| compound | symmetry | case | method | remark | result |
|---|---|---|---|---|---|
| NO(ads) on CH2CHCHCH2-precovered Mo(110) with a CH2CHCHCH2 areal density of 1.8 × 10^14 cm⁻² | - | 1.12 nm² cell | r²SCAN+rVV10//rev-vdW-DF2 | the same calculation in rev-vdW-DF2 missed its lab check on clean surfaces; the layer rearranges into a lower form than its reference | adsorption energy E_ads (negative = bound) -4.09 eV; shift in adsorption energy vs. the clean surface (positive if weaker) -0.13 eV |
| amorphous In-Ga-Zn oxide (In:Ga:Zn = 1:3:2) | - | H atom (neighbours Zn at 1.76 Å (which has 3 O), Zn at 1.80 Å (3 O), Ga at 2.15 Å (5 O); nearest O at 2.70 and 2.73 Å) at an O vacancy holding two H (charge +2; as one H on metal and a hydroxyl; the missing O was bonded to 1 Ga and 3 Zn; nearest metals Zn at 1.8 Å, Zn at 1.9 Å, Ga at 2.2 Å, Zn at 2.9 Å and Ga at 3.3 Å) | HSE06 on r²SCAN geometries | such values missed their lab check, which had only other elements; a learned potential made the glass | ²H QCC (C_Q) -0.039 MHz; EFG asymmetry parameter η 0.20 |
| gaseous La(OH)(OiPr)2⁺ | - | doublet, cation of: hydroxodiisopropoxolanthanum | ωB97X-D3(BJ) | - | lowest Hirshfeld spin population on one isopropoxo ligand 0.01; highest Hirshfeld spin population on one isopropoxo ligand 0.97 |
| hydroxylated α-cristobalite SiO2(101) (single silanols, 4.9 OH/nm²) | - | O atom (in C2H6O2Sb; bonded to C and Sb; accepting an H bond from O) of the adsorbed product of the step O-Sb(OEt)2* + H2O → O-Sb(OH)(OEt)* + EtOH (earlier: Sb(OEt)3 binds at O-H and loses OEt as EtOH), coverage 0.61 per nm² | r²SCAN ΔSCF on r²SCAN+rVV10 geometries | its lab check passed, but had no case like this; the product may have lower forms | O 1s initial-state shift vs. the substrate line 0.32 eV |
| Ta (tantalum) | No. 229 | silver atoms randomly occupying tantalum lattice sites, 3.0 per 100 lattice sites | PBEsol | - | typical Ag–Ag nearest-neighbor distance 4.72 Å; typical distance d(Ag–Ta) to the closest Ta atom 2.86 Å; typical Ta–Ta nearest-neighbor distance 2.80 Å |
| 4H-silicon carbide | - | interstitial Ni (Ni(i)) | DD-RSH-CAM | a lower state may be missing; this method missed its lab check on levels | zero-phonon transition energy for hole capture by the q = 0 defect 1.67 eV; reorganization energy for hole capture by the q = 0 defect 0.43 eV; avg. phonon energy (h⁺ capture at q = 0) 90 meV; HR factor S, lower limit (h⁺ capture, charge state 0) 4.8; classical NMP hole-capture barrier (initial charge state 0) 0.89 eV; luminescence peak if a centre of charge 0 captures a hole radiatively 1.24 eV |
| H-terminated Si(111) (one H per surface Si atom) | - | etch step (*Si)GeBr3 + HBr(g) → *SiH + GeBr4(g) (HBr breaking the last Ge-Si back bond), 1.15 nm² cell | transition-state theory on HSE06-D3(BJ)//r²SCAN+rVV10 with a ωB97M-V cluster correction | r2SCAN+rVV10 missed its lab check on barriers | log10 of the rate of passage through the TS in s⁻¹ per free site from the gas-phase reactant at 1 Torr and 25 °C -36.2; log10 of the rate of passage through the TS in s⁻¹ per free site from the gas-phase reactant at 1 Torr and 250 °C -19.4; log10 of the rate of passage through the TS in s⁻¹ per free site from the gas-phase reactant at 1 Torr and 600 °C -10.3; log10 k (k in s⁻¹, reaction from the adsorbed state, 25 °C) -30.8; log10 k (k in s⁻¹, reaction from the adsorbed state, 250 °C) -12.4; log10 k (k in s⁻¹, reaction from the adsorbed state, 600 °C) -2.6 |
| gas-phase dissociative ionization e⁻ + Ru(OMe)3 → Ru(OMe)2⁺ + OCH3 + 2 e⁻ | - | - | CCSD(T)//ωB97X-D3(BJ) | not checked against measurements; a ground state's spin is unsure | thermochemical reaction threshold ΔE(0 K) 10.44 eV |
| OH/H-terminated Ge(100)-(2×1), one of each per dimer, with all OH groups on the same side of the dimer row | - | reaction O-H* + Zr(NMe2)4 → O-Zr(NMe2)3* + HNMe2 (first ligand exchange), 1.28 nm² cell | HSE06-D3(BJ)//r²SCAN+rVV10 | not checked against measurements | reactant adsorption energy (negative if bound) -1.36 eV; overall reaction energy, from separated reactants to separated products -1.44 eV; ΔE_rxn from the separated reactants to the separated products, at the most favourable site found -1.63 eV; E_rxn with the gaseous product still adsorbed, relative to the separated reactants -2.32 eV; product desorption energy 0.88 eV |
| α-gallium nitride | - | H-O pair (H(i)–O(N)), net spin 1 μB at charge +1 and 0 μB at charge 0, in a metastable form at charge 0 | r2SCAN | one charge is never the lowest (negative U); the pair isn't bound at some charges; one charge would lose its carrier to a band; such values missed their lab check | lattice relaxation energy in charge state +1, starting from the relaxed structure of charge state 0 0.88 eV; Huang–Rhys factor S for relaxation in charge state +1 from the geometry of charge state 0 21; effective harmonic phonon energy of the q = +1 potential energy curve in the +1/0 configuration coordinate diagram 38 meV; effective harmonic phonon energy of the q = 0 potential energy curve in the +1/0 configuration coordinate diagram 28 meV; emission FWHM at 0 K for hole capture in charge state 0 0.47 eV |
| TaN (tantalum nitride) | No. 189 | Ca atom occupying a Ta lattice site (Ca(Ta)), the lowest of the inequivalent sites, rich limits set by the pure elements or spontaneous vacancies, ignoring other compounds | RPBE on r²SCAN geometries | not checked against measurements; may not be converged with the cell's size | Ca impurity formation energy in the Ta-rich limit, referenced to bulk Ca 0.56 eV; Ca impurity formation energy in the N-rich limit, referenced to bulk Ca -1.40 eV |
| polar orthorhombic (Pca21) HfO2 with La on 6.25% of the cation sites and compensating vacancies on 1.56% of the O sites, with the dopants filling adjacent cation planes in turn, normal to the polar phase's b axis | - | stress-free, Hf30La2O63 cell, uniform polarization reversal with the polar and spacer layers swapping roles | r²SCAN+rVV10 | not checked against measurements; another path to the same state is lower | activation barrier for ferroelectric switching 97.3 meV per formula unit |
| In-As bond breaking by HF(aq) in InAs modeled as an In(OH)2(H2O)-AsH2 cluster | - | 2 further explicit waters, etchant at 1 mol/L, a path on which the metal first binds the new group | ωB97M-V/SMD//B3LYP-D4 | this method missed its lab check; includes the metal's uptake of water; the metal may hold too few waters | electronic energy of the entrance-channel complex relative to the separated-reactant asymptote -86.5 kJ/mol; electronic energy of transition state 1 (indium–fluorine bond formation) referenced to the infinitely separated reactants -66.1 kJ/mol; electronic energy of INT1 (scissile bond intact, new group other than water bound to the metal) relative to the isolated reactants -98.3 kJ/mol; electronic energy of the transition state involving 2 hydrogen transfers (TS2) referenced to the infinitely separated reactants 15.7 kJ/mol; ΔE_elec (separated reactants → Int2, bond intact, new metal-bound group other than H2O) -35.1 kJ/mol; electronic energy of the indium–arsenic bond cleavage transition state (TS3) referenced to the infinitely separated reactants -28.3 kJ/mol |
| cuprite (cuprous oxide) | - | Zn-N pair (Zn(Cu)–N(O)), charge 0, C3v symmetry | RPBE at r²SCAN's lattice | - | mean N–Cu distance (defect N to 3 Cu neighbours) 1.812 Å |
| grain boundary diffusion of Hf along the Σ5 (210)[001] symmetric tilt grain boundary in fcc Rh | - | - | RPBE | the same calculation in r2SCAN missed its lab check; may depend on the cell's width | Arrhenius activation energy for diffusion along [001], including any point-defect formation term 2.11 eV; minimum activation energy over directions, referenced to bulk diffusion -1.17 eV; minimum Q_gb plus segregation energy, relative to lattice diffusion -1.63 eV |
| amorphous InGaZnO4 with a surface OH density of 6.9 nm⁻² | - | band of the bend of OH bonded to In and Zn (mixed with the Ga-O stretch of O bonded to Ga and Si; the lower in wavenumber of 2 such; one mode per cell) at the reacting site after the step O-H* + O-SiH2(NEt2)* → (O)2SiH2* + HNEt2 (earlier: SiH2(NEt2)2 binds at O-H and loses NEt2 as HNEt2), 1.2 nm² cell | PBEsol | not checked against measurements; one small patch, and a learned potential made the glass; the product may have lower forms; less sure, as it couples to atoms that were held | infrared band strength per cell for out-of-plane polarisation 18 km/mol |